DFT results

Q: What does TPSSh give for BTe₃O₃F₁₅ [#176] (+3% biaxial strain in the (0001) plane)?
A: The computed band gap is 5.77 eV.